Simulation summary

When a single PtS₂ sheet placed on a single polar sheet of CuGaP₂Se₆ (√3×√3 overlayer rotated by 30° on a 1×1 polar layer strained to match it, the polar layer's out-of-plane polarization pointing away from PtS₂, which sits on the face lacking Cu) is calculated with rev-vdW-DF2 (remark: not checked against measurements; the polarity is only the starting one, as the polar layer doesn't keep both), the VB edge position relative to E_vac on the upper side is -5.525 eV and the CBM energy referenced to the top-surface vacuum level is -4.873 eV.